Calculated properties

Crystal; Space group; System; Method; Remark; Calculated band gap [eV]
CHN5Te3; #9; -; HISS+SOC; -; 0.00
Ti3NiGe2Si2; #25; -; rev-vdW-DF2; -; 0.00
InGa6P3As4; #160; +1% biaxial strain in the (0001) plane; DFT-HSE06; -; 1.44
Pb2Hf7O16; R-3; -; DFT-HSE06; -; 4.52
AgNCO; #160; on the lattice of NaNCO; DFT-r2SCAN; -; 2.11
Sr2ZrPbO6; #12; -; TPSSh; -; 3.39
BiInF6; #148; -; optPBE-vdW; -; 4.30
gallium niobate (GaNbO4); #12; -0.75% uniaxial strain along [100]; DFT-r2SCAN; -; 4.04
La4PdAg3; #25; +1.5% biaxial strain in the (001) plane; r2SCAN+SOC; -; 0.00
gallium vanadate (GaVO4); #13; on the lattice of GaTaO4; RS-DDH; -; 2.58
In2GaB2N5; #160; -; MS0; -; 0.69
C5H4N2O2; #11; at 2 GPa; r2SCAN+rVV10; -; 2.99
Zr3InN; #221; -1% uniaxial strain along [001]; DFT-HSE06; -; 0.00
ScAlCl6; -; two-dimensional structure, +3% biaxial strain in its plane; DFT-HSE06; -; 5.28
YbPd2Pt; #123; -0.8% biaxial strain in the (001) plane; DFT-HSE06; -; 0.00
MgPb3Sn2Se6; #156; +2% uniaxial strain along [11-20], other dimensions held; DFT-HSE06; -; 0.40
NiPtBi3; #11; +1.5% uniaxial strain along [001], other dimensions held; HSE12s; -; 0.00
Ga2Al2NAs3; #115; on the lattice of In2Al2NAs3; DFT-HSE06; -; 0.75
TiW2Al6; C222; -; PBEsol+DMFT; -; 0.00
Ir2Pd2CoNi3Si4; Fmm2; Fmm2 order; DFT-HSE06; -; 0.00
C8H4F2O2; C2/c; -; DD-r2SCANH+SOC; -; 6.50
SrAg2GeS3Se; P21; -; DFT-r2SCAN; -; 0.73
Co3CuAl4; #10; +1.2% uniaxial strain along [001]; DFT-PBEsol; -; 0.00
HoSCl; #59; +1.5% uniaxial strain along [001], other dimensions held; HSE06+D3(BJ); doubtful; 3.69